{"compound": "AlRu", "space_group": "Pm-3m", "system": "Mn_Al-O_i pair, CsCl-type structure, 108-site supercell", "method": "DFT-r2SCAN", "pair separation r(Mn–O) for the most stable structure identified [Å]": 4.50}